compound, symmetry, case, functional, result
NbIr3, Pm-3m, "(311) surface, 7.0 Å film", r²SCAN, E_vac − EF 4.66 eV
ZrMnPt₂ intermetallic, I4̄m2, -, PET-OMat-S (machine-learned potential), elastic stiffness coefficient c44 86.04 GPa; ν (Hill average) 0.306; polycrystalline longitudinal sound velocity 4.144 km/s; transverse acoustic velocity vT in polycrystalline form 2.193 km/s; Debye temperature ΘD from the average sound velocity 287.2 K